{"compound": "Ta2NbMo3", "space_group": "P4/mmm", "system": "neutral Mo on the Nb site, calculated in a cell of 24 atoms", "method": "N12", "density of states within about 0.4 eV of the Fermi level [states/eV per atom]": 0.698}
{"compound": "WReTe4", "space_group": "P-1", "method": "HSE06+D3(BJ)", "density of states within about 0.4 eV of the Fermi level [states/eV per atom]": 0.217}
{"compound": "SrYZn2Ga2", "space_group": "P-3m1", "method": "PBEsol", "density of states within about 0.4 eV of the Fermi level [states/eV per atom]": 0.383}
{"compound": "UTcC2", "space_group": "Pnma", "method": "LDA", "density of states within about 0.4 eV of the Fermi level [states/eV per atom]": 1.125}
{"compound": "RuWNiCuAl4", "space_group": "Fmm2", "method": "HISS+SOC", "density of states within about 0.4 eV of the Fermi level [states/eV per atom]": 0.232}
{"compound": "SrMg2Rh", "space_group": "Cmcm", "method": "HSEsol", "density of states within about 0.4 eV of the Fermi level [states/eV per atom]": 0.411}
{"compound": "CaSc2Zn9", "space_group": "C2/m", "system": "neutral Zn-site vacancy (site 1 of 4), calculated in a cell of 36 atoms", "method": "HSE06", "density of states within about 0.4 eV of the Fermi level [states/eV per atom]": 0.446}
{"compound": "Hf5Co2Au", "space_group": "I4/mcm", "system": "neutral Hf interstitial, 32-atom cell", "method": "HSEsol", "density of states within about 0.4 eV of the Fermi level [states/eV per atom]": 0.627}
{"compound": "V6NiPt3", "space_group": "Amm2", "method": "r2SCAN", "density of states within about 0.4 eV of the Fermi level [states/eV per atom]": 0.849}
{"compound": "La2Cu3MnGe4", "space_group": "P-4m2", "system": "neutral La vacancy, 30-atom cell", "method": "r2SCAN+rVV10", "density of states within about 0.4 eV of the Fermi level [states/eV per atom]": 0.364, "spin polarisation near the Fermi level [%]": 14.71, "net spin moment of the cell [μB]": 11.33, "largest spin moment on one atom [μB]": 3.875}
{"compound": "MgSc3In2", "space_group": "P-3m1", "method": "HISS", "density of states within about 0.4 eV of the Fermi level [states/eV per atom]": 0.517}
{"compound": "BaNb4O6", "space_group": "P4/mmm", "method": "r2SCAN", "density of states within about 0.4 eV of the Fermi level [states/eV per atom]": 0.233}
{"compound": "fergusonite-type europium orthotantalate", "system": "F substituting for O (3-fold site), sublattice concentration 1/16", "method": "HSE06", "density of states within about 0.4 eV of the Fermi level [states/eV per atom]": 0.214, "spin polarisation near the Fermi level [%]": 100, "net spin moment of the cell [μB]": 25, "largest spin moment on one atom [μB]": 6.341}
{"compound": "C11b Cr2Al", "system": "Be substituting for Al, Be doping level: 20%", "method": "SCAN", "density of states within about 0.4 eV of the Fermi level [states/eV per atom]": 0.682}
{"compound": "Sc4Sb3Se", "space_group": "Cmmm", "method": "r2SCAN", "density of states within about 0.4 eV of the Fermi level [states/eV per atom]": 0.331}
{"compound": "Ta2SnSe4", "space_group": "Cm", "method": "HSE06", "density of states within about 0.4 eV of the Fermi level [states/eV per atom]": 0.310}
{"compound": "Hf2TaSe3Te3", "space_group": "P1", "method": "rev-vdW-DF2", "density of states within about 0.4 eV of the Fermi level [states/eV per atom]": 0.391}
{"compound": "Pt7Ag5", "space_group": "P2/m", "system": "neutral Pt on the Ag site (next to 8 Ag and 4 Pt), calculated in a cell of 24 atoms", "method": "HSE06", "density of states within about 0.4 eV of the Fermi level [states/eV per atom]": 0.609}
{"compound": "CaPtSb", "space_group": "Pnma", "system": "Si substituting for Sb, 1 in 8", "method": "HSEsol", "density of states within about 0.4 eV of the Fermi level [states/eV per atom]": 0.301}
{"compound": "Ca3Hf2TaN6", "space_group": "C2/m", "method": "PBEsol", "remark": "doubtful: it relaxed to a cell whose proportions differ from the given one's by over 8%", "density of states within about 0.4 eV of the Fermi level [states/eV per atom]": 0.154}
{"compound": "Hf4NiAl", "space_group": "P4/mcc", "system": "neutral Hf-site vacancy, calculated in a cell of 24 atoms", "method": "HSE06", "density of states within about 0.4 eV of the Fermi level [states/eV per atom]": 0.714}
{"compound": "Zr3Ge2", "space_group": "P4/mbm", "method": "OFR2", "density of states within about 0.4 eV of the Fermi level [states/eV per atom]": 0.717}
{"compound": "FePtPdNi5", "space_group": "Amm2", "system": "Au substituting for Pt, sublattice concentration 1/4", "method": "optPBE-vdW", "density of states within about 0.4 eV of the Fermi level [states/eV per atom]": 1.194, "net spin moment of the cell [μB]": 25.32, "largest spin moment on one atom [μB]": 2.906}
{"compound": "Y2CdGe2", "space_group": "P4/mbm", "system": "Hg substituting for Cd, sublattice concentration 1/6", "method": "BEEF-vdW", "density of states within about 0.4 eV of the Fermi level [states/eV per atom]": 0.330}
{"compound": "TiNb5Rh4Cu4Al2", "space_group": "Fmm2", "method": "PBEsol", "density of states within about 0.4 eV of the Fermi level [states/eV per atom]": 0.733, "energy of mixing from Ti3Rh2Cu2Al and Nb3Rh2Cu2Al in the Pmm2 structure [meV/atom]": -2.781}
{"compound": "MgTi2Sn", "space_group": "P4/mmm", "method": "r2SCAN", "density of states within about 0.4 eV of the Fermi level [states/eV per atom]": 0.913}
{"compound": "Sr2Mg4InGa3", "space_group": "P-4m2", "system": "neutral In on the Ga site (4-fold site), calculated in a cell of 30 atoms", "method": "LDA", "density of states within about 0.4 eV of the Fermi level [states/eV per atom]": 0.510}
{"compound": "Zr3Ir2NiZn2Ga", "space_group": "Cm", "system": "Hf substituting for Zr (site 1 of 2), sublattice concentration 1/9", "method": "rVV10", "density of states within about 0.4 eV of the Fermi level [states/eV per atom]": 0.641}
{"compound": "Ca3La5Se8", "space_group": "R-3m", "method": "HSE06", "density of states within about 0.4 eV of the Fermi level [states/eV per atom]": 0.359}
{"compound": "Y5Ir2Pb", "space_group": "Fmmm", "system": "Ti substituting for Y (3-fold site), sublattice concentration 1/20", "method": "r2SCAN", "density of states within about 0.4 eV of the Fermi level [states/eV per atom]": 0.904}
{"compound": "Ni5Co2Cu4", "space_group": "Cm", "method": "PBEsol", "density of states within about 0.4 eV of the Fermi level [states/eV per atom]": 1.132, "spin polarisation near the Fermi level [%]": -62.36, "largest spin moment on one atom [μB]": 1.718, "energy of mixing from Ni5Cu6 and Ni5Co6 in the C2/m structure [meV/atom]": 53.67}
{"compound": "Ta2VN3", "space_group": "P-6m2", "method": "mBEEF", "density of states within about 0.4 eV of the Fermi level [states/eV per atom]": 0.107}